Q: What does HSE06 hybrid DFT give for Ir on the Y site in M'-type TaYO$_{4}$ (1/4 substitution)?
A: The ΔE$_{sub}$ is 9.41 eV.

Q: What does SevenNet-0 (machine-learned potential) give for Te on the Br site in cesium molybdenum bromide Cs$_{2}$MoBr$_{6}$ [Fm$\bar{3}$m] (1/24 substitution)?
A: The ΔE$_{sub}$ is 1.37 eV.

Task: estimate the r2SCAN meta-GGA result for Hf on the Ca site in infinite-layer CuCaO$_{2}$ (1/8 substitution) (remark: doubtful).
Answer: ΔE$_{sub}$ -1.77 eV

Q: What does DFT (PBEsol) give for Rh on the Pt site in Pt-In compound Pt$_{3}$In$_{2}$ [P6$_{3}$/mmc] (1/24 substitution) (remark: doubtful)?
A: The ΔE$_{sub}$ is 0.47 eV.

Q: What does MACE-MPA-0+D3(BJ) (machine-learned potential) give for P substituting for Te (site 2 of 5) in MgHg5SeTe5 [P1] (1 in 15)?
A: The ΔE$_{sub}$ is 0.68 eV.

Q: What does DFT (PBEsol) give for Ru on the Ir site in barium iridium oxide Ba$_{2}$Ir$_{3}$O$_{9}$ [I23] (1/6 substitution)?
A: The ΔE$_{sub}$ is -0.66 eV.

Task: estimate the r2SCAN-L result for Be on the Mg site in CaIrO3-type MgSiO$_{3}$ (1/6 substitution).
Answer: ΔE$_{sub}$ 1.08 eV

Task: estimate the DFT (PBEsol) result for Pd on the Ni site (site 2 of 3) in Co-Ni compound CoNi$_{5}$ [Cmmm] (1/30 substitution).
Answer: ΔE$_{sub}$ 0.28 eV

Q: What does vdW-DF-cx give for La substituting for Ca (next to 3 Ag, 6 P and 3 Zn) in Ca3Ag2Zn2P4 [P-3m1] (1 in 9) (remark: doubtful: it includes the strain energy of another functional's geometry)?
A: The ΔE$_{sub}$ is 0.10 eV.

Q: What does DFT-LDA give for O on the S site (6-fold site) in niobium tin sulfide Nb$_{6}$SnS$_{8}$ [P$\bar{3}$] (1/16 substitution) (remark: doubtful: it includes the strain energy of another functional's geometry)?
A: The ΔE$_{sub}$ is -0.86 eV.

Task: estimate the vdW-DF2 result for Ga substituting for Co in Fe2CoGe [F-43m] (1 in 8).
Answer: ΔE$_{sub}$ 1.60 eV

Task: estimate the HSE06 hybrid DFT result for Al on the In site in wolframite TaInO$_{4}$ (1/8 substitution).
Answer: ΔE$_{sub}$ -2.90 eV

Q: What does DFT (PBEsol) give for Sc on the Nb site in L21 AlCo$_{2}$Nb (1/8 substitution)?
A: The ΔE$_{sub}$ is -0.60 eV.

Task: estimate the vdW-DF-cx result for Ir on the vanadium site in barium vanadium oxide Ba$_{3}$V$_{2}$O$_{8}$ [R$\bar{3}$m] (1/8 substitution) (remark: doubtful: it includes the strain energy of another functional's geometry).
Answer: ΔE$_{sub}$ 8.95 eV

Task: estimate the r2SCAN meta-GGA result for Bi on the Ga site in Ga$_{2}$Se$_{2}$Te [I4$_{1}$md] (1/16 substitution).
Answer: ΔE$_{sub}$ 1.67 eV

Q: What does SevenNet-l3i5 (machine-learned potential) give for Al on the Cu site in L12 Cu$_{3}$Au (1/24 substitution)?
A: The ΔE$_{sub}$ is -0.81 eV.

Q: What does r2SCAN meta-GGA give for vanadium on the La site in anti-ThCr2Si2-type BiLa$_{2}$O$_{2}$ (1/10 substitution)?
A: The ΔE$_{sub}$ is 4.17 eV.

Task: estimate the MS2 result for a Li substitutional (12-fold site) in A15 W (1/32 substitution) (remark: doubtful: it includes the strain energy of another functional's geometry).
Answer: ΔE$_{sub}$ 2.14 eV

Q: What does MS-B86bl give for Sb on the Sn site (12-fold site) in manganese tin selenide Mn$_{3}$Sn$_{2}$Se$_{2}$ [R$\bar{3}$m] (1/8 substitution) (remark: doubtful: it includes the strain energy of another functional's geometry)?
A: The ΔE$_{sub}$ is 0.31 eV.

Task: estimate the SOGGA result for Ir substituting for W in WB [C2/c] (1 in 14) (remark: doubtful: it includes the strain energy of another functional's geometry).
Answer: ΔE$_{sub}$ 1.47 eV

Task: estimate the SCAN+rVV10 result for K on the Ba site in BaSe$_{2}$S [P$\bar{4}$2$_{1}$m] (1/8 substitution) (remark: doubtful: it includes the strain energy of another functional's geometry).
Answer: ΔE$_{sub}$ 3.09 eV

Q: What does TM give for Bi substituting for Ge (site 1 of 2) in Y8Ge5Te [I-4] (1 in 10) (remark: doubtful: it includes the strain energy of another functional's geometry)?
A: The ΔE$_{sub}$ is 0.44 eV.

Task: estimate the HSE06 hybrid DFT result for Sb on the Sn site (5-fold site) in Ba-Pd-Sn-Bi compound Ba$_{2}$Pd$_{4}$Sn$_{3}$Bi [C222] (1/9 substitution) (remark: doubtful: it includes the strain energy of another functional's geometry).
Answer: ΔE$_{sub}$ -0.38 eV

Q: What does DFT-LDA give for Sn on the Ga site (site 3 of 3) in ordered In$_{0.625}$Ga$_{0.375}$Sb [P1] (1/6 substitution) (remark: doubtful: it includes the strain energy of another functional's geometry)?
A: The ΔE$_{sub}$ is 0.61 eV.

Q: What does vdW-DF-cx give for Ta substituting for Ge in thortveitite-type In2Ge2O7 [C2/m] (1 in 8) (remark: doubtful: it includes the strain energy of another functional's geometry)?
A: The ΔE$_{sub}$ is -3.94 eV.

Q: What does r2SCAN+SOC give for Cl on the Br site (site 2 of 2) in CaHBr$_{2}$ [P$\bar{1}$] (1/16 substitution) (remark: doubtful: it includes the strain energy of another functional's geometry)?
A: The ΔE$_{sub}$ is -0.43 eV.

Q: What does DFT (PBEsol) give for Ta on the Sc site in La-Sc-In compound LaSc$_{2}$In$_{3}$ [P4/mmm] (1/8 substitution)?
A: The ΔE$_{sub}$ is 2.21 eV.

Task: estimate the PET-MAD-S 1.6 (machine-learned potential) result for Si on the Ga site (next to 4 Sb) in Ga$_{6}$AsSb$_{5}$ [C2] (1/24 substitution).
Answer: ΔE$_{sub}$ 0.94 eV

Task: estimate the r2SCAN+D3(BJ)-ATM+SOC result for Bi on the Sb site (site 3 of 4) in Ga$_{4}$HgSb$_{4}$Te [R3m] (1/16 substitution) (remark: doubtful: it includes the strain energy of another functional's geometry).
Answer: ΔE$_{sub}$ 0.51 eV

Task: estimate the MACE-MPA-0+D3(BJ) (machine-learned potential) result for Br on the Se site in Zr$_{3}$S$_{5}$Se [P1] (1/4 substitution).
Answer: ΔE$_{sub}$ -0.96 eV

Q: What does DFT (PBEsol) give for Sr on the Ca site in 6R-CaSi$_{2}$ (1/8 substitution)?
A: The ΔE$_{sub}$ is 0.14 eV.

Q: What does vdW-DF2 give for Zn on the S site in gallium sulfide GaS [R$\bar{3}$m] (1/14 substitution)?
A: The ΔE$_{sub}$ is 3.03 eV.